Compound  Space group  System  lab value  Method  Remark  Result
CoNi4Ru2Al4  P3m1  -  -  DFT-HSE06  -  total magnetic moment per atom 0.5 μ_B/atom
ZrTa2C3  I4/mmm  -  -  DFT-PBEsol  -  N(E) within ~0.2 eV of EF 0.298 states/eV per atom
In4Ga3P6Sb  R3m  -  -  DFT-r2SCAN  -  bulk modulus B0 69 GPa
TiCoPtAl  I-4m2  -  -  DFT-PBEsol  -  elastic stiffness c13 172.3 GPa; elastic stiffness c33 299.4 GPa; elastic stiffness c44 90.90 GPa; Poisson's ratio (Hill) 0.333; longitudinal sound velocity vl (polycrystalline) 5.505 km/s; aggregate shear-wave velocity VS 2.758 km/s
PbHgTe2  C2/m  -2.4% biaxial strain in the (010) plane  -  DFT-PBEsol  -  atomic volume 30 A^3/atom
bcc argon  -  -  Ar (solid): band gap 14.15 eV (20 K, from exciton series limit, vacuum ultraviolet reflectance)  r2SCAN+D3(BJ)  -  calculated band-gap energy 9.6 eV
Y4SnSiS2  I-4m2  -  -  SevenNet-0 (machine-learned potential)  -  formation enthalpy -1.4 eV atom⁻¹
NiGeO3  R32  R32 order with 88% unlike pairs  -  Hartree-Fock  not the ground state  total magnetic moment per atom 0.4 μ_B/atom
Li2CrBr4  C2/m  +0.8% biaxial strain in the (010) plane  -  PBEsol+DMFT  -  largest persistent d-electron local moment in the paramagnet 3.992 μB; maximum short-time (τ = 0) d-shell moment 4.047 μB
Zn3SSeTe  Imm2  -  -  DFT-PBEsol  -  orientationally averaged effective hole mass (harmonic average) 0.231 mₑ
MnAg2  C2/m  -  -  optPBE-vdW  -  atomic volume 17 A^3/atom
Sr4PBiS  I4mm  -  -  DFT-HSE06  -  formation enthalpy -1.2 eV atom⁻¹
Sr3Mg3In2Ga  P-62m  -  -  DFT-PBEsol  doubtful  N(E) within ~0.2 eV of EF 0.626 states/eV per atom
IrCoAl2  P4/mmm  +3% (001) biaxial strain  -  SCAN  -  N(E) within ~0.2 eV of EF 0.224 states/eV per atom; average Fermi velocity 6.182 10⁵ m/s; spin polarization near the Fermi level 25.17 %; maximum local spin moment 0.653 μB
germanium carbide (GeC)  P3m1  under an applied pressure of 6 GPa  -  DFT-r2SCAN  -  CBM effective mass 0.45 mₑ
C4Se6  P21/c  -  -  rVV10  -  E_onset (α = 10 μm⁻¹) 1.508 eV; power reflection coefficient at 589 nm 31.77 %; real refractive index (589 nm) 2.938; optical constant k at λ = 589 nm 1.311; real refractive index (193 nm) 2.101; optical constant k at λ = 193 nm 1.147